## Sr2Ni2As2N (C2/m)
r2SCAN+rVV10 results
density of states within about 0.2 eV of the Fermi level: 0.569 states/eV per atom

## Ge3Si2C (P3m1, No. 156)
DFT (r2SCAN) results
density of states within about 0.2 eV of the Fermi level: 0.090 states/eV per atom

## Ag2Zn3Ga2 (C2/m, No. 12), (001) facet, t_film = 19.6 Å
AM05 results
density of states within about 0.2 eV of the Fermi level: 0.304 states/eV per atom

## YIrBi (P-62m)
DFT (r2SCAN) results
density of states within about 0.2 eV of the Fermi level: 0.487 states/eV per atom

## ZrTiCu (P4/nmm), (100) surface, 7.6 Å film
DFT-LDA results
density of states within about 0.2 eV of the Fermi level: 1.214 states/eV per atom

## ZrTiSn (I4/mmm, No. 139), (100) facet, t_film = 7.9 Å
HISS results
density of states within about 0.2 eV of the Fermi level: 0.533 states/eV per atom
spin polarisation near the Fermi level: 3.35 %

## SrIn5 (P6/mmm, No. 191)
OFR2 results
density of states within about 0.2 eV of the Fermi level: 0.497 states/eV per atom

## TiV3 (P4/nmm, No. 129), (100) facet, t_film = 8.9 Å
vdW-DF-C09 results
density of states within about 0.2 eV of the Fermi level: 1.278 states/eV per atom

## NbMo (Fd-3m, No. 227), (311) facet, t_film = 7.7 Å
r2SCAN+rVV10 results
density of states within about 0.2 eV of the Fermi level: 0.954 states/eV per atom

## Nb5Ru3 (P4/mmm, No. 123), (110) facet, t_film = 9.0 Å
DFT (PBEsol) results
density of states within about 0.2 eV of the Fermi level: 0.951 states/eV per atom

## Ti5VGa6 (Immm, No. 71), (001) facet, t_film = 17.5 Å
DFT (r2SCAN) results
density of states within about 0.2 eV of the Fermi level: 0.649 states/eV per atom

## Ti4Co5Ag (P4/mmm, No. 123), (110) facet, t_film = 8.4 Å
DFT (r2SCAN) results
density of states within about 0.2 eV of the Fermi level: 0.678 states/eV per atom

## SrAuCuGe2 (I-4m2, No. 119), (100) facet, t_film = 8.7 Å
r2SCAN+SOC results
remark: doubtful
density of states within about 0.2 eV of the Fermi level: 0.381 states/eV per atom

## HfNiAuAl (P-3m1, No. 164), (10-10) facet, t_film = 11.0 Å
hybrid DFT (HSE06) results
density of states within about 0.2 eV of the Fermi level: 0.437 states/eV per atom

## Ba3Mg2Zn (P4/mmm)
DFT (PBEsol) results
density of states within about 0.2 eV of the Fermi level: 0.867 states/eV per atom
shear modulus (Hill average): 11.82 GPa
Young's modulus (Hill average): 29.57 GPa
elastic constant C11: 27.66 GPa
elastic constant C12: 14.02 GPa
elastic constant C13: 16.80 GPa

## Sc2NiCu6 (C2/m, No. 12)
DFT (PBEsol) results
density of states within about 0.2 eV of the Fermi level: 0.400 states/eV per atom